DFT results

ZrW<sub>3</sub>O<sub>8</sub> (P1) by r2SCAN (remark: doubtful: the cell and its end members may not have kept one structure) → energy relative to the composition-weighted average of ZrO<sub>2</sub> and WO<sub>2</sub> in their P21/c forms 78.60 meV atom⁻¹